Computed values

According to r2SCAN+rVV10, perovskite BaTiO3 with 1 K for Ba and 1 Nb for Ti in 8 formula units (one quasi-random cell, stress-free) (remark: not checked against measurements) has a ΔE<sub>f</sub> w.r.t. 0.875 BaTiO<sub>3</sub> + 0.125 KNbO<sub>3</sub> (both perovskite) of 23.0 meV per formula unit.